Computed values

r²SCAN predicts that Cd₂SeTe in P4/nmm has a lattice constant a of 4.176 Å, a lattice constant c of 11.81 Å, a density of 6.955 g/cm³, a mean distance to the nearest neighbour of 2.829 Å and a shortest distance between two atoms of 2.765 Å.
r²SCAN gives the point defect Ge_Si in NiSiP₂ in P3m1 (1 in 9) a substitution energy of 0.38 eV.
SOGGA11-X predicts that the point defect Ga_Ti⁰ in Ga₂Ti₂O₇ in P2₁/c (44-atom cell) has a theoretical widest gap near the Fermi level of 3.779 eV, a theoretical gap between filled and empty levels of 3.258 eV, a net spin moment of the cell of 1 μB and a largest spin moment on one atom of 0.692 μB.
SevenNet-l3i5+D3(BJ) (machine-learned potential) gives Ga₂Te₅ in Cmc2₁ a shear modulus (Hill average) of 10.61 GPa, a Young's modulus (Hill average) of 27.70 GPa and a Poisson's ratio (Hill average) of 0.305.
r²SCAN gives a (101) slab of Zr₆C₂N (about 10 Å thick ({301} on the underlying tetragonal axes), with B for the outermost C) a theoretical band gap of 0.00 eV.
r²SCAN predicts that the point defect Ti_Al⁰ in full-Heusler TiMn₂Al (32-atom cell) (remark: doubtful) has a density of states within about 0.4 eV of the Fermi level of 0.631 states/eV per atom, a spin polarisation near the Fermi level of -34.21 %, a net spin moment of the cell of 24.15 μB and a largest spin moment on one atom of 2.340 μB.
HSE gives the point defect V_O⁰ (site 1 of 4) in SiO₂ in Pmma (36-atom cell, Si-rich) a defect formation energy of 1.66 eV.
HSE predicts that the point defect Ag_Cu⁰ in Ba₄Ag₃Cu in Pmm2 (32-atom cell, from the pure elements) (remark: doubtful: it includes the strain energy of another functional's geometry) has a defect formation energy of -0.46 eV.